First-principles data

| formula | space group | case | theory | result |
|---|---|---|---|---|
| NaBaHgBi | F-43m | (110) surface, 5.7 Å film | HISS+SOC | ionisation energy 3.2 eV |
| intermetallic PtCuAl | - | (110) film, ~8 Å thick, outermost Cu replaced by Co | LDA | magnetic moment per atom 0.3 μB per atom |